With r2SCAN+rVV10//rev-vdW-DF2, we obtain for the surface reaction Al(CH₃)BrCl(a) → AlBrCl(a) + CH₃(a) over Al-terminated TiAl(110) (γ phase) (remark: the same calculation in rev-vdW-DF2 missed its lab check; the slab's lower magnetic state isn't used) an ETS − EIS, with the adsorbed reactant as initial state of 0.35 eV and a transition-state energy relative to the gas-phase reactant of -1.55 eV.
With r2SCAN on HSE06 geometries, we obtain for P_N-Fᵢ in wurtzite GaN (P6₃mc) (charge 0, spin 1/2, about Cs symmetry, nucleus: Ga with 4 N at 1.96 to 1.98 Å, 3.18 Å from the atom with the most spin) (remark: this charge is never the stable one; rough, as it's sensitive to the k-mesh; the isotropic part lacks core polarization; in a test radical the isotropic part was over 25% off the all-electron value) a Fermi contact term for ⁶⁹Ga of -6.61 MHz and a ⁶⁹Ga anisotropic hyperfine parameter b (A∥ = a + 2b) of 0.42 MHz.
With HSE06 on r2SCAN geometries, we obtain for an O atom (bonded to 1 In and 3 Zn at 1.93 to 2.13 Å) in a-InGaZnO (In:Ga:Zn = 1:1:2) (defect-free, quenched sample 1) (remark: such values missed their lab check; a learned potential made the glass) a ¹⁷O NMR quadrupolar coupling parameter C_Q of -2.51 MHz.
With B2GP-PLYP-D3(BJ)//ωB97X-D3(BJ), we obtain for the gas-phase dissociative electron attachment e⁻ + AlMe2(tBu) → AlMe2⁻ + tBu (remark: not checked against measurements) a thermochemical reaction threshold ΔE(0 K) of 2.10 eV.
Calculations on Cl⁺ fragment ion production via e⁻ + GaCl₃(NH₃) → GaCl₂(NH₃) + Cl⁺ + 2e⁻ in the gas phase with PBE0-D3(BJ)//ωB97X-D3(BJ) (remark: not checked against measurements) yield a thermochemical reaction threshold ΔE(0 K) of 17.39 eV.
With B2GP-PLYP-D3(BJ)//ωB97X-D3(BJ), we obtain for Fe(CO)₃(OH₂) → Fe(CO)₃ + H₂O (gas phase) (remark: not checked against measurements; spin-contaminated) an energy required to break the bond at T = 0 K of 0.31 eV.
Calculations on Pca21-phase HfO₂ doped with 3.12% Gd and 3.12% Sc (cation-site basis) and containing 1.56% compensating O vacancies (O-site basis) (stress-free, one quasi-random Hf30GdScO63 cell) with DFT (LDA) yield an average clamped static dielectric constant of 21.0, a static dielectric constant along the long a axis at fixed strain of 18.8, a static dielectric constant along b at fixed strain of 22.9 and a κ along the polar axis c (static, fixed strain) of 21.4.
With r2SCAN+rVV10, we obtain for rutile TiO2 with 2 Nd for Ti and 1 O vacancy in 16 formula units (lowest arrangement found, stress-free, space group P1, the ideal rutile cell's axes a ≤ b) (remark: not checked against measurements; the rutile cell is partly reconstructed; the rutile cell can't hold a distortion that may lower it; the cell is polar, so this may be a frozen ferroelectric's response; undoped rutile TiO2 comes out much too soft; includes local shifts around the defects) a P_ion (formal charges) of 11.3 μC/cm2.
Calculations on wurtzite ZnO with Be on 33.3% of the cation sites (stress-free, one quasi-random Zn32Be16O48 cell) with DFT (LDA) (remark: not checked against measurements) yield an open-circuit LA velocity along c, vL^D of 7.39 km s⁻¹.
Calculations on the solution-phase reaction HF + In(OH)₂(OInF(OH)(H₂O))(H₂O) → InF₂(OH)(H₂O) + In(OH)₃(H₂O) (H2O solvent) (undissociated molecules at 1 mol/L in pure water, no explicit solvent) with PBE0-D3(BJ)/SMD//B3LYP-D4 (remark: checked against only a few measurements; the continuum hydrates HF too weakly) yield a ΔG at 25 °C of 4.0 kJ/mol.
With r2SCAN+rVV10//rev-vdW-DF2, we obtain for the reaction CNH2* → CNH* + H* on Si-terminated C49-TiSi2(021) (axes a < c < b) (remark: the same calculation in rev-vdW-DF2 missed its lab check) an ETS − EIS, with the adsorbed reactant as initial state of 1.18 eV.
Calculations on Te on O's site in beta-Ga2O3 (C2/m) (on the O site with 3 Ga neighbours at a mean 1.91 Å, net spin 1 μB at charge +5 and 0 μB at charge +4) with DFT (r2SCAN) (remark: it has rearranged away from the named sites; one charge is never the lowest (negative U); the same atoms are lower as another defect; an unsure charge correction; the host also self-traps holes; such energies were too low in their lab check) yield a vertical photoionization energy for hole emission from charge state +5 of 1.51 eV.
With CCSD(T)//ωB97X-D3(BJ), we obtain for the gas-phase dissociation SnH3(vinyl) → SnH2(vinyl) + H (remark: not checked against measurements) an energy required to break the bond at T = 0 K of 3.20 eV.
With DFT (r2SCAN), we obtain for F occupying the oxygen site in amorphous 1:3:6 In-Ga-Zn oxide (at an O site originally bonded to Ga at 1.82 Å, Ga at 1.90 Å, Zn at 2.02 Å, Fermi level at the conduction band minimum, against ½F2 and ½O2) (remark: a learned potential made the glass; not checked against measurements; one site in one model; in a larger cell the conduction band may take its electrons; a lower form of another sort isn't counted) an E^f (q = -1) of 0.47 eV.
Calculations on the reaction Si-H* + SiMe3(NMe2) → Si-NMe2* + SiHMe3 (ligand's swap with surface hydrogen) on Si(100)-(2×1)-H with singly H-terminated dimer atoms (1.18 nm² cell) with ωB97M-V//r2SCAN+rVV10 with a CCSD(T) cluster correction (remark: not checked against measurements) yield an activation energy with respect to the adsorbed reactant of 1.55 eV, an ETS relative to separated reactants of 1.04 eV, a reverse barrier from the adsorbed products of 1.45 eV and an energetic span of the reaction path, desorption included (largest rise from any state to a later one) of 1.55 eV.
With DFT (r2SCAN), we obtain for (Y, Ta)-codoped t-HfO₂ (P42/nmc) with dopants on 6.25% and 6.25% of cation sites, respectively (clamped to the polar phase's (001) plane at 0% biaxial strain, in its own lowest orientation, one quasi-random Hf28Y2Ta2O64 cell) (remark: not checked against measurements; the tetragonal cell is distorted, and is tetragonal only on average) a shortest pseudocubic lattice parameter of 5.042 angstrom, a bpc (apc ≤ bpc ≤ cpc) of 5.094 angstrom and a longest pseudocubic lattice parameter of 5.255 angstrom.
Calculations on the aqueous-phase reaction between HF and Si(SiH₃)₄ forming SiF(SiH₃)₃ and SiH₄ (undissociated molecules at 1 mol/L in pure water, no explicit solvent) with DLPNO-CCSD(T)/CBS//B3LYP-D4 plus ωB97M-V/SMD solvation (remark: checked against only a few measurements; the continuum hydrates HF too weakly) yield a ΔG at 25 °C of -69.8 kJ/mol.
With DFT (r2SCAN), we obtain for Al₀.₆₇Sc₀.₃₃N, layered hexagonal, buckling suppressed by constraint, La dopant on 16.7% of cation sites (clamped to the wurtzite phase's (0001) plane at -3% biaxial strain, one quasi-random Al24Sc16La8N48 cell) (remark: not checked against measurements) an energy above the wurtzite film of 366.3 meV per formula unit.
With r2SCAN+rVV10, we obtain for the etch step (*Ge)(*GeH)(*Si)Si(OH) + HF(g) + H2O(g) → (*Ge)(*GeH)(*Si)SiF + H2O(g) + H2O(g) (HF replacing OH, with H2O as the proton's relay) on Si0.5Ge0.5(100), with OH on each dimer's Si and H on its Ge, on alternate sides of the row (at the Si that starts bonded to O at 1.66, Si at 2.36, Ge at 2.40 and Ge at 2.47 Å, whose 1.66 Å bond breaks, 1.22 nm² cell) (remark: one random arrangement of the alloy) a ΔE_ZPE (coadsorption of both molecules, before reaction) of 0.21 eV and a ZPE contribution to the overall reaction energy (reactants and products both separated) of 0.03 eV.
With DFT (r2SCAN), we obtain for CaMgPd (Pnma) (r2SCAN structure, axes b < a < c) a Sharvin conductance per unit area through the (111) plane of 0.488 ×10¹⁵ S/m².
With PBE0-D3(BJ)//ωB97X-D3(BJ), we obtain for the gas-phase dissociative electron attachment e⁻ + SH(OiPr) → SH + OiPr⁻ (remark: not checked against measurements) a thermochemical reaction threshold ΔE(0 K) of 0.86 eV.
Calculations on CCHO on Mo(111) with RPBE//rev-vdW-DF2 (remark: the same calculation in rev-vdW-DF2 missed its lab check) yield an E_form (ref. CH₄(g), H₂O(g), H₂(g)) of 2.09 eV.
Calculations on hexagonal AlN (layered, basal planes fixed flat) with 12.5% Be cation-site occupancy and a compensating N-site vacancy fraction of 4.17% (stress-free, one quasi-random Al42Be6N46 cell) with DFT (LDA) (remark: not checked against measurements) yield an energy difference from the wurtzite phase, E − E_wurtzite of 171.3 meV per formula unit.
With HISS, we obtain for Cl on O's site in amorphous InGaZnO4 of low density (5.24 g/cm³) (at an O site originally bonded to Ga at 1.86 Å, Ga at 1.90 Å, Zn at 2.03 Å, Zn at 2.27 Å, Fermi level at the conduction band minimum, against ½Cl2 and ½O2) (remark: a learned potential made the glass; not checked against measurements; one site in one model; the ion has left its site, so it's more like an interstitial near a neutral vacancy; a lower form of another sort isn't counted) an E^f (q = -1) of 2.46 eV.